Computed values

At the mBEEF level, orthorhombic MoTi₃Si₂ in Cmmm shows a density of states within about 0.2 eV of the Fermi level of 0.807 states/eV per atom.
At the HSE06 hybrid DFT level, orthorhombic AlWTi in Fmm2 shows a volume of 15.8 Å³ per atom.
At the HSE06 hybrid DFT level, tetragonal HgAgNaSiTe₄ in I-4 shows a density of 5.399 g/cm³, a mean distance to the nearest neighbour of 2.666 Å, a lattice constant a of 6.820 Å, a lattice constant c of 11.51 Å and a mean distance from the Hg site to its 4 nearest neighbours of 2.856 Å.
According to DFT-LDA, Ba2HfS4 in I4/mmm has a volume of 25.9 Å³ per atom.
At the r²SCAN+rVV10 level, trigonal RuNbHfN₃ in P312 shows a volume of 10.8 Å³ per atom.
At the r²SCAN+rVV10 level, 1T-HfSe2 in P-3m1 shows a volume of 25.2 Å³ per atom.
At the DFT (PBEsol) level, tetragonal Ga₃Sc₂La in P4/mmm shows a density of states within about 0.2 eV of the Fermi level of 0.500 states/eV per atom, a shear modulus (Hill average) of 37.80 GPa, a Young's modulus (Hill average) of 97.07 GPa, an elastic constant C11 of 92.70 GPa, an elastic constant C12 of 67.30 GPa and an elastic constant C13 of 61.17 GPa.
According to PET-MAD-S 1.6 (machine-learned potential), BaY3 in P4/mmm has a volume of 37.8 Å³ per atom.